With rev-vdW-DF2, we obtain for the band of the Si-O stretch of OH bonded to Hf and Si (one mode per cell) at the reacting site after the step O-SiMe3* + HfCl4 → O-HfCl3* + SiMe3Cl (earlier: SiMe3(NMe2) binds at O-H and loses NMe2 as HNMe2) on OH-terminated α-cristobalite SiO2(101) with 4.9 single Si-OH groups per nm² (cell area 1.6 nm²) (remark: the product may have lower forms) a mean bond distance of the stretching bonds of 1.688 Å. With rev-vdW-DF2, we obtain for the band of the symmetric N-H stretch of NH2 bonded to Hf (the lower in wavenumber of 2 such; one mode per cell) at the reacting site before the step N-HfCl(NH2)2* + NH3 → N-Hf(NH2)3* + HCl (earlier: HfCl4 binds at N-H and loses Cl as HCl, then NH3 replaces the grafted group's Cl with NH2, releasing HCl (twice)) on β-Si3N4(0001) with 6.0 NH2/nm² and 6.0 NH/nm² (cell area 1.5 nm²) a mean bond distance of the stretching bonds of 1.028 Å.